compound	case	method	remark	log10 k_fwd (s⁻¹) at 200 °C	log10 k_fwd (s⁻¹) at 300 °C	log10 k_fwd (s⁻¹) at 400 °C	log₁₀(k_−1/s⁻¹), reverse step, per site with θ = 1 for each reacting adsorbate, T = 300 °C
the reaction NH* → H* + N* on Ir(111) precovered with 5.8 NH per nm²	1.03 nm² cell	harmonic transition-state theory on optB88-vdW//rev-vdW-DF2	the same calculation in rev-vdW-DF2 missed its lab check on clean surfaces' barriers; the layer rearranges into a higher form than its reference, and a lower one may exist	4.2	5.8	6.9	4.9
reaction Ru(tmm)* → Ru* + tmm* on Ru(0001)	tmm: trimethylenemethane	harmonic transition-state theory on r2SCAN+rVV10//rev-vdW-DF2	the same calculation in rev-vdW-DF2 missed its lab check on barriers	5.3	6.6	7.5	5.2